First-principles data

| Compound | Symmetry | System | Method | Result |
|---|---|---|---|---|
| VTaTh2N6 | P21/c, monoclinic | (010) surface | DFT-r2SCAN | E_vac − E_VBM 4.99 eV |
| SnMgAs2 | P-4m2, tetragonal | - | r2SCANh | formation energy per atom -0.41 eV per atom |